First-principles data

Fe4Rh5Zn [P4/mmm, no. 123]; hybrid DFT (HSE06); magnetic moment: 1.9 μB per atom
LiVF4(010) surface [Cmmm, no. 65], 10.0 Å film; WC; magnetic moment: 0.3 μB per atom
Sc2IrCo(110) surface [Fm-3m, no. 225], 4.4 Å film; DFT (r2SCAN); magnetic moment: 0.2 μB per atom
MnB4, (010) surface slab, about 11 Å thick, with Al for the outermost B; DFT (PBEsol) (remark: doubtful); magnetic moment: 0.0 μB per atom
CrPd4(110) surface [I4/m, no. 87], 12.9 Å film; HISS (remark: not the ground state); magnetic moment: 0.8 μB per atom
Fe4Co3Pd [I4/mmm], (100) surface, 3.8 Å film; DFT (r2SCAN); magnetic moment: 2.3 μB per atom
MnPdPtO6 [P312, no. 149]; r2SCAN+rVV10; magnetic moment: 0.3 μB per atom
ErAgSi [P-62m, no. 189]; DFT (PBEsol); magnetic moment: 0.9 μB per atom
Hf2VTe6 [C2/m, no. 12]; r2SCAN+D3(BJ); magnetic moment: 0.0 μB per atom
SrV3O8(100) surface [C2/m, no. 12], 4.3 Å film; r2SCAN+rVV10; magnetic moment: 0.1 μB per atom
Co4Ga3Ge [P4/mmm], (110) surface, 4.0 Å film; DFT (r2SCAN); magnetic moment: 0.7 μB per atom
MoCr3Rh4(100) surface [I4/mmm, no. 139], 3.7 Å film; DFT (LDA) (remark: not the ground state; doubtful: the run may have ended in a false, metastable or unconverged electronic or spin state); magnetic moment: 0.9 μB per atom
corundum-type V2O3 [R-3c], (11-20) surface, 9.5 Å film; hybrid DFT (HSE06); magnetic moment: 0.8 μB per atom
YbFe2(10-10) surface [P6_3/mmc, no. 194], 4.3 Å film; DFT (r2SCAN) (remark: 4f moments left out); magnetic moment: 1.7 μB per atom
Sc2Mn2CoAl [C2/m, no. 12]; DFT (r2SCAN); magnetic moment: 0.6 μB per atom
FePd3Cu [Cmcm, no. 63]; HISS; magnetic moment: 0.8 μB per atom